DFT results

Ca substituting for Fe (site 1 of 2) in Fe3O4 (space group Amm2) (1 in 18) was studied in HSE (remark: doubtful: the cells may differ in a second way, such as a distortion that only some of them made, so their differences needn't come from the stated change), where its density of states within about 0.4 eV of the Fermi level equals 0.022 states/eV per atom.
Within r2SCAN+rVV10, hafnium at the actinium position in Na2AcBiSe4 (space group P2/m) (1 of 4 replaced) is found to have a substitution energy of 2.49 eV.
Within GGA-PBEsol, HfNiAuAl (space group P-3m1) is found to have a density of states within about 0.4 eV of the Fermi level of 0.449 states/eV per atom.
YCo3Cu2 (space group P6/mmm) was studied in HSE, where its density of states within about 0.4 eV of the Fermi level equals 0.295 states/eV per atom, its spin polarisation near the Fermi level equals 3.21 % and its largest spin moment on one atom equals 1.834 μB.
YNiP (space group P63/mmc) was studied in AM05, where its density of states within about 0.4 eV of the Fermi level equals 0.489 states/eV per atom.
Indium at the magnesium position (4-fold site) in RbMg4Sb3 (space group R-3m) (1 of 16 replaced) was studied in r²SCAN (remark: doubtful: the moment doesn't fit the electron count, so bands are partly filled on this k-mesh), where its net spin moment of the cell equals 0.556 μB and its largest spin moment on one atom equals 0.100 μB.
Nickel at the rhodium position in RhPtCu6 (space group P4/mmm) (1 of 4 replaced) was studied in PET-OMat-S (machine-learned potential), where its substitution energy equals -0.07 eV.
Tellurium at the iodine position (3-fold site) in PtPbBi6I12 (space group R-3) (1 of 24 replaced) was studied in r2SCAN+D3(BJ), where its lattice constant a equals 15.95 Å, its lattice constant c equals 11.02 Å, its mean distance from the doped site to its 3 nearest neighbours equals 3.025 Å and its change in volume per atom equals -1.117 %.
Within OFR2, the (110) surface of V8Al (space group I4/mmm) (18.9 Å film) is found to have a density of states within about 0.2 eV of the Fermi level of 1.456 states/eV per atom.
Aluminum at the iron position in Cs4FeO3 (space group P-1) (1 of 4 replaced) was studied in r2SCAN+rVV10, where its net spin moment of the cell equals 13 μB and its largest spin moment on one atom equals 3.307 μB.
A (10-10)-oriented surface of YAgAl (space group P-62m) (d_slab = 18.6 Å) was studied in WC, where its work function equals 2.68 eV.
Within r2SCAN+SOC, a (100)-oriented surface of Ta2NbW5 (space group I4/mmm) (d_slab = 11.3 Å) (remark: doubtful) is found to have a density of states within about 0.2 eV of the Fermi level of 0.609 states/eV per atom.
Within GGA-PBEsol, a (100) film of SrCo2Ga2 (about 10 Å thick, with Cd for the outermost Ga) is found to have a work function of 3.62 eV.
Ti6GaC (space group R-3) was studied in PET-OMat-S (machine-learned potential), where its lowest optical phonon at the zone centre (negative if imaginary) equals 84.43 cm⁻¹.
Within r²SCAN, HfSnO4 (space group Cmmm) is found to have a lattice constant a of 6.779 Å, a lattice constant b of 6.831 Å and a lattice constant c of 3.201 Å.
Sulfur at the oxygen position (3-fold site) in Y6BiO12 (space group R-3) (with 8.33% sulfur) was studied in AM05, where its density of states within about 0.4 eV of the Fermi level equals 0.463 states/eV per atom.
Within GGA-PBEsol, a (110) surface slab of Ta2AuAl (ca. 8 Å thick, outermost aluminum exchanged for indium) is found to have a computed band gap of 0.00 eV.
Within MVS, a (100)-oriented surface of Pd4Au3In2 (space group C2/m) (d_slab = 8.3 Å) is found to have a work function of 4.48 eV.
Within HSE, the (100) surface of CoVO4 (space group C2/m) (11.0 Å film) is found to have an ionization potential of 9.51 eV.
Bismuth at the platinum position in a sheet of HfSnPtS6 (1 of 4 replaced) was studied in r²SCAN (remark: doubtful), where its net spin moment of the cell equals 0.500 μB and its largest spin moment on one atom equals 0.047 μB.
A (001)-oriented surface of Mg8PdAu2 (space group Immm) (d_slab = 12.5 Å) was studied in HSE (remark: doubtful: it includes the strain energy of another functional's geometry), where its surface energy equals 0.95 J/m².
Within LDA, a (110)-oriented surface of Sr2CaIn2As4 (space group C2/m) (d_slab = 8.1 Å) (remark: doubtful: the gap is so narrow that the bands may be crossed or inverted) is found to have a computed smallest direct gap of 0.074 eV.
Gold at the niobium position in GdNbO4 (space group C2/c) (1 of 4 replaced) was studied in GGA-PBEsol, where its substitution energy equals 11.41 eV.
Within HSE, a (010) film of CrPt5 (about 12 Å thick, with Ni for the outermost Pt) is found to have a net moment of 0.92 μB per atom.